* ordered SnS1.5Se0.5 in Cm, no. 8, two-dimensional crystal, 1 layer: PBE0@PBE computed minimum direct band gap 2.585 eV
* Nb2SC MAX phase, (11-20) face, 6.5 Å film: r2SCAN (remark: doubtful: it includes the strain energy of another functional's geometry) surface energy 2.04 J m-2
* tin platinum selenide SnPtSe4 in C2/m, no. 12, two-dimensional crystal, 2 layers: PBEsol conduction band minimum below the vacuum level 4.85 eV
* intermetallic IrCu2 in P-3m1, no. 164, neutral interstitial hydrogen atom (H_i), under -1.5% of biaxial strain in the (0001) plane ({111} on the underlying cubic axes), 27-atom cell: PBE maximum displacement of a host atom from its unrelaxed position 0.036 Å
* NiAl in R-3m, Ge substituting for Al, 1 in 16: PBE density of states within about 0.4 eV of the Fermi energy 0.495 states/eV per atom
* ZrSiC2 in R3m, (11-20) surface, 9.9 Å film: SevenNet-l3i5 (machine-learned potential) surface energy 0.79 J m-2
* ordered Cd0.5Hg0.5S0.5Te0.5 in P3m1, no. 156, cadmium-site vanadium, under +0.8% of biaxial strain in the (0001) plane (on the ordered crystal's own axes), 11.1% V: PBEsol (remark: doubtful: the moment doesn't fit the electron count, so bands are partly filled on this k-mesh) computed E_LUMO − E_HOMO 0.000 eV
* lithium manganese cobalt arsenide Li2MnCoAs2 in P-4m2, no. 115, (001) face, 12.4 Å film: LDA (remark: doubtful) density of states within about 0.2 eV of the Fermi energy 0.708 states/eV per atom, near-EF spin polarization -44.95 %, largest local magnetic moment (spin contribution) 1.790 Bohr magnetons